r2SCAN + Boltzmann transport with a constant mean free path gives CuGeSc (space group P-62m, #189) (relaxed using the r2SCAN functional) (remark: this method missed its lab check; the mean Hall coefficient's sign depends on the scattering that is assumed; the bands' parts of the mean Hall coefficient nearly cancel, so unequal scattering could change even its sign; so anisotropic that a polycrystal's value can lie far from the mean) an ordinary low-field Hall coefficient R_H for B ∥ a at 295 K (negative for electrons) of -17.6 ×10⁻¹⁰ m³/C, a R_H (ordinary, B → 0, B ∥ c, T = 295 K, negative if electron-like) of 31.7 ×10⁻¹⁰ m³/C and a direction-averaged initial slope dρ_H/dB of the ordinary Hall resistivity at 295 K (negative if electron-like) of -1.14 ×10⁻¹⁰ m³/C.

HSE06 + Boltzmann transport with a constant mean free path predicts that CsCl-type HfRu (relaxed using the r2SCAN functional) (remark: the same calculation in r2SCAN missed its lab check) has an ordinary Hall coefficient R_0 in the weak-field limit at 295 K (negative for electron-like carriers) of 5.11 ×10⁻¹⁰ m³/C.

r2SCAN + SOC + Boltzmann transport with a constant mean free path predicts that Ni3Sn-type Al3La (space group P63/mmc, #194) (relaxed using the r2SCAN functional) (remark: the same calculation in r2SCAN missed its lab check; the mean Hall coefficient's sign depends on the scattering that is assumed; so anisotropic that a polycrystal's value can lie far from the mean) has an ordinary low-field Hall coefficient R_H for B ∥ a at 295 K (negative for electrons) of 2.91 ×10⁻¹⁰ m³/C, a R_H (ordinary, B → 0, B ∥ c, T = 295 K, negative if electron-like) of -9.88 ×10⁻¹⁰ m³/C and a direction-averaged initial slope dρ_H/dB of the ordinary Hall resistivity at 295 K (negative if electron-like) of -1.35 ×10⁻¹⁰ m³/C.

PBEsol + Boltzmann transport with a constant relaxation time predicts that skutterudite LaP12Ru4 (relaxed using the r2SCAN functional) (remark: the same calculation in r2SCAN missed its lab check on Hall coefficients for a constant mean free path) has an ordinary Hall coefficient R_0 in the weak-field limit at 295 K (negative for electron-like carriers) of 7.53 ×10⁻¹⁰ m³/C.